| compound | system | method | remark | result |
|---|---|---|---|---|
| hydroxyl-covered monoclinic HfO2(-111) with OH densities of 2.3 nm⁻² (terminal) and 2.3 nm⁻² (bridging) | W atom (in C10H24N3W; bonded to 3 N, and to 2 O of the surface) of the adsorbed product of the step O-H* + W(NtBu)2(NMe2)2 → O-W(NtBu)2(NMe2)* + HNMe2, θ = 0.76 nm⁻² | r2SCAN ΔSCF on r2SCAN+rVV10 geometries | its lab check passed, but had no case like this; its calibration, in a metal, may not carry over; the product may have lower forms; less sure for a transition metal in a compound | binding energy Eb of the tungsten 4f7/2 level with respect to the vacuum level of the surface without adsorbates (calibrated to one measured line) 38.72 eV |
| clean (110) surface of tungsten | surface W atom (bonded to H and 10 W, and to C of the adsorbate; level with the adsorbate-free surface's top heavy atom) beside the adsorbed product of the step Cu(acac)2 → Cu(acac)* + acac*, θ = 0.88 nm⁻² | r2SCAN ΔSCF on r2SCAN+rVV10 geometries | its lab check passed, but had no case like this; the product may have lower forms | EB(W 4f7/2) (EF = 0, calibrated to one experimental line) 31.15 eV; W 4f7/2 binding energy shift relative to the substrate peak -0.24 eV; initial-state term of ΔEB(W 4f7/2) relative to the substrate line -0.13 eV; W 4f7/2 core-level shift from the substrate line (final-state part only) -0.11 eV |